DFT results

HSE06 ΔSCF on r2SCAN+rVV10 geometries predicts that a surface Hf atom (bonded to 6 O, and to O of the adsorbate; 2.3 Å below the adsorbate-free surface's top heavy atom; one of 2 alike) beside intact adsorbed butanal on amorphous HfO2 with 6.7 OH groups/nm² (coverage 0.84 per nm²) (remark: its lab check passed, but had no case like this; one small patch, and a learned potential made the glass; its calibration, in a metal, may not carry over; a bond of the surface opens; less sure for a transition metal in a compound) has a Hf 4f7/2 core-level binding energy (CLBE, from the surface's pre-adsorption vacuum level, aligned to one measured peak) of 21.01 eV.